| Compound | Symmetry | lab value | Theory | Remark | Result |
|---|---|---|---|---|---|
| La6MoO12 | R-3 | - | the RPA on formation and cohesion (on r²SCAN's orbitals) | - | formation energy from exact exchange plus RPA correlation (EXX+RPA) -3.32 eV atom⁻¹ |
| tetragonal Al3BaSi | P4/nmm | - | the RPA on formation and cohesion (on r²SCAN's orbitals) | - | formation energy from exact exchange plus RPA correlation (EXX+RPA) -0.31 eV atom⁻¹; cohesive energy E_coh from ACFDT-RPA 3.50 eV atom⁻¹ |
| NiPd2Si3 | Pnma | - | the RPA on formation and cohesion (on r²SCAN's orbitals) | - | formation energy from exact exchange plus RPA correlation (EXX+RPA) -0.45 eV atom⁻¹; cohesive energy E_coh from ACFDT-RPA 4.58 eV atom⁻¹ |
| tetragonal pentaniobium trisilicide (Nb5Si3) | I4/mcm | formation enthalpy -485.3 kJ/mol (298 K) | the RPA on formation and cohesion (on r²SCAN's orbitals) | - | formation energy from exact exchange plus RPA correlation (EXX+RPA) -0.69 eV atom⁻¹; cohesive energy E_coh from ACFDT-RPA 6.71 eV atom⁻¹ |
| rhombohedral HfMgAs2 | R-3m | - | the RPA on formation and cohesion (on r²SCAN's orbitals) | from grey As | formation energy from exact exchange plus RPA correlation (EXX+RPA) -0.85 eV atom⁻¹ |
| cubic AlLu3N | Pm-3m | - | the RPA on formation and cohesion (on r²SCAN's orbitals) | - | formation energy from exact exchange plus RPA correlation (EXX+RPA) -0.87 eV atom⁻¹; cohesive energy E_coh from ACFDT-RPA 4.90 eV atom⁻¹ |
| CsTaWN4 | R-3m | - | the RPA on formation and cohesion (on r²SCAN's orbitals) | - | formation energy from exact exchange plus RPA correlation (EXX+RPA) -0.61 eV atom⁻¹ |
| orthorhombic Rh2Mo | Cmcm | - | the RPA on formation and cohesion (on r²SCAN's orbitals) | - | formation energy from exact exchange plus RPA correlation (EXX+RPA) -0.25 eV atom⁻¹; cohesive energy E_coh from ACFDT-RPA 6.13 eV atom⁻¹ |